MgSn3O4 (Pmm2), at 4.5 gigapascals | r2SCAN+D3(BJ) | computed minimum vertical band gap: 1.904 eV
In2Ga3YN6 (P3m1), ε_biax = +1.5% in the (0001) plane, all other strains zero | HSE06@PBE | computed minimum vertical band gap: 1.478 eV
Co3ZnSi5 (P3m1), under biaxial strain of +3.6% in the (0001) plane | GFN1-xTB (tight binding) | ΔE vs. the undeformed cell: 23.31 meV atom⁻¹ | average in-plane stress (tensile positive): 6.676 GPa
InAlO3 (Imma) | vdW-DF | mean atomic volume: 10.7 Å3/atom